crystal; symmetry; method; intrinsic resistivity at 300 K [μΩ-cm]
Ag1 Au2 Cu1; #25; DFT (r2SCAN); 4.5
Al7 Cu1; #225; DFT (PBEsol); 6.6